First-principles data

Within r2SCAN meta-GGA, a Ga atom (neighbours O at 1.82, 1.86, 1.90 and 1.91 Å; nearest metal In at 3.03 Å) in reduced-density amorphous InGaZnO4 (ρ = 5.53 g cm⁻³) (defect-free, quenched sample 4) (remark: not checked against measurements; a learned potential made the glass) is found to have a Ga 1s XPS binding energy shift (initial-state approximation) referenced to the mean of all Ga sites in the defect-free film of 0.22 eV.